Simulation summary

At the transition-state theory on rev-vdW-DF2//r2SCAN+rVV10 level, the etch step (*NH)SiF2(CH3) + HF(g) → *NH2 + SiF3(CH3)(g) (HF breaking the last Si-N back bond) on α-cristobalite SiO2(101) surface with 4.9 single silanols/nm² (cell area 1.63 nm²) (remark: r2SCAN+rVV10 missed its lab check on barriers) shows a log10(r/s⁻¹) for barrier crossing per vacant site from the gas at 1 Torr and 25 °C of 0.8, a log10(r/s⁻¹) for barrier crossing per vacant site from the gas at 1 Torr and 250 °C of 1.3, a log10(r/s⁻¹) for barrier crossing per vacant site from the gas at 1 Torr and 600 °C of 1.5, a log10 of the rate constant in s⁻¹ for passage from the adsorbed state through the TS at 25 °C of 3.9, a log10 of the rate constant in s⁻¹ for passage from the adsorbed state through the TS at 250 °C of 7.4 and a log10 of the rate constant in s⁻¹ for passage from the adsorbed state through the TS at 600 °C of 9.2.